HSE06 on r2SCAN geometries run on amorphous InGaZnO4 (cooled at 270 K/ps), O atom (bonded to 1 In, 1 Ga and 1 Zn; 2.84 Å from the defect) at an O vacancy holding one H (charge -1; as H on metal; the missing O was bonded to 1 In, 1 Ga and 2 Zn; nearest metals Ga at 1.9 Å, Zn at 2.4 Å, Zn at 2.5 Å, In at 2.9 Å and Ga at 3.4 Å) (remark: such values missed their lab check; a learned potential made the glass; it may ionize in a larger cell; metals trap two of the electrons, and in HSE06 such forms are almost never as stable as charge +1) finished: ¹⁷O C_Q = 5.31 MHz